At the r2SCAN level, Rb4SeTe (R-3m) (-3.6% biaxial strain in the (11-20) plane) shows a c-axis lattice parameter of 27.72 Å, a ρ_calc of 3.307 g/cm3, an average nearest-neighbor distance of 3.435 Å, a minimum first-shell coordination distance d_min of Se of 3.383 Å, a maximum first-shell bond length around selenium of 3.578 Å and a strain perpendicular to the (11-20) plane of 3.527 %.